Simulation summary

crystal; symmetry; system; method; remark; ΔE_f [eV atom⁻¹]; experiment
trigonal ordered Mg₀.₂₅Zn₀.₇₅S₀.₆₂₅Se₀.₃₇₅; P3m1, no. 156; -; PET-OMat-S (machine-learned potential); -; -0.90; -
orthorhombic Al₇P₃AsSb₃; Imm2, no. 44; -; PBEsol; -; -0.12; -
La2PdAuAg4; P1; P1 order with 67% unlike pairs; PBEsol; -; -0.37; -
rhombohedral Sn₂TiSe₆; R3̄, no. 148; -; LDA; doubtful: it includes the strain energy of another functional's geometry; -0.55; -
Nb5Ir; Cmmm; -; MS2; doubtful: it includes the strain energy of another functional's geometry; -0.28; -
tetragonal In₃AuNd; I4mm, no. 107; -; r2SCAN; doubtful: it includes the strain energy of another functional's geometry; -0.58; -
monoclinic Pt₂PSb₂Cl; P2₁, no. 4; -; r2SCAN; -; -0.44; -
monoclinic CdAu₂SiS₃Se; Cm, no. 8; -; PBEsol+D3(BJ); doubtful: it includes the strain energy of another functional's geometry; -0.28; -
tetragonal Pd₃Pt₄Fe; I4/mmm, no. 139; -; LDA; doubtful: it includes the strain energy of another functional's geometry; 0.04; -
rhombohedral VZr₄O₃N₂; R3̄m, no. 166; -; r2SCAN; doubtful: it includes the strain energy of another functional's geometry; -2.27; -
orthorhombic SnAl₂GaRhSc₃Ge; Ima2, no. 46; -; HSE06; doubtful: it includes the strain energy of another functional's geometry; -0.88; -
triclinic C₁₀H₁₀Cl₂CdN₆O₂; P1̄, no. 2; -; LDA; doubtful: it includes the strain energy of another functional's geometry; -0.42; -
ThTeF2; Pmmn; -; SevenNet-0 (machine-learned potential); -; -2.90; -
tetragonal NaHSe; P4/nmm, no. 129; -; SevenNet-l3i5+D3(BJ) (machine-learned potential); -; -0.55; NaHSe (phase not stated): formation enthalpy -0.402 eV/atom (298 K)
CrGaAl2; I4/mmm; -; r2SCAN; -; -0.16; -
SrCa4MgS6; C2/m; -; r2SCAN; -; -2.29; -